First-principles data

At the r2SCAN level, Ba2PdPt3Al4 (P-4m2, #115) shows an absorption of a small sphere in water (400 to 700 nm) of 31 μm²/μm³ and an absorption of a small sphere in water (700 to 1350 nm) of 5.0 μm²/μm³.